Compound & Symmetry & Case & Functional & Work function φ [eV] \\
\hline
Co2Ni3 & I4/mmm & (001)-oriented surface & DFT (r2SCAN) & 4.56 \\
W3Al2Si4 & C2 & (001)-oriented surface & DFT (r2SCAN) & 4.32 \\
Zr2VAl3 & R-3m & (21-31)-oriented surface & DFT (PBEsol) & 3.86 \\
D019 WIr3 & - & (20-21)-oriented surface & DFT (r2SCAN) & 5.24 \\